Computed values

formula  space group  case  functional  remark  result
orthorhombic W₅Ta₃Mo  Imm2  -  MACE-MPA-0 (machine-learned potential)  -  formation enthalpy -0.1 eV per atom
monoclinic Ti₅Nb₃C₂N₆  Pm  point defect Sn_Nb (next to 1 C and 5 N), 1 in 6  GGA-PBEsol  -  ΔE_sub 5.5 eV
tetragonal Ba₂Zn (110)  I4/mmm  11.5 Å film  GGA-PBEsol  -  vacuum work function 2.5 eV
Sr₂Pd₂Bi₃  -  (100) film, about 11 Å thick (on the ordered crystal's own axes), with P for the outermost Bi  TM  doubtful  density of electronic states g(E) within roughly 0.2 eV on either side of the Fermi level 0.320 states/eV per atom
tetragonal ZrTi₄Fe₅  P4/mmm  -  MACE-MPA-0 (machine-learned potential)  -  lowest zone-centre optic mode frequency (negative when imaginary) 63.68 cm⁻¹
orthorhombic TiRuGe  Pnma  point defect Ru_Ti×, 24-atom cell, from the pure elements  HSE06  doubtful: it includes the strain energy of another functional's geometry  energy of formation 1.6 eV
tetrataenite (NiFe)  -  point defect In_Ni, 1 in 16  r²SCAN+rVV10  -  density of electronic states g(E) within roughly 0.4 eV on either side of the Fermi level 0.605 states/eV per atom; spin polarization ratio near the Fermi energy -52.41 %; largest local spin magnetic moment μ_spin 2.943 μ_B
hexagonal RuCo₅Cu₂  P6̄m2  point defect Mn_Co (site 2 of 3), 5% Mn  r²SCAN  -  density of electronic states g(E) within roughly 0.4 eV on either side of the Fermi level 0.786 states/eV per atom; spin polarization ratio near the Fermi energy -46.05 %; total magnetic moment per cell 39.57 μ_B; largest local spin magnetic moment μ_spin 3.344 μ_B
trigonal Nb₃Si₅C₈  P3m1  -  r²SCAN+rVV10  -  density of electronic states g(E) within roughly 0.4 eV on either side of the Fermi level 0.322 states/eV per atom
cubic Cs₂HgF₆ (110)  Fm3̄m  9.6 Å film  r²SCAN+SOC  -  vacuum work function 7.4 eV
hexagonal Hf₄C₂SiGe (112̄0)  P6̄m2  8.1 Å film  HSE03  doubtful: it includes the strain energy of another functional's geometry  specific surface energy 2.3 J/m^2
monoclinic CaMgAuIn (110)  C2/m  8.2 Å film  HSE06  -  density of electronic states g(E) within roughly 0.2 eV on either side of the Fermi level 0.545 states/eV per atom
cubic CuPtSb  F4̄3m  -  GGA-PBEsol  -  formation enthalpy -0.2 eV per atom
tetragonal Cs₄BaSrCd₂As₄  I4̄2m  -  PBEsol+D3  -  m_e* 0.14 m0
orthorhombic PbGeSn₂Se₃Te  Amm2  -  rVV10  doubtful: the cell and its end members may not have kept one structure  ΔH_mix relative to Pb₂Sn₂Se₃Te (Amm2) and Ge₂Sn₂Se₃Te (Amm2) -4.035 meV/atom
cubic CaTiF₆ (001)  Fm3̄m  8.2 Å film  GW (G0W0@PBEsol)  -  calculated bandgap energy 10.4 eV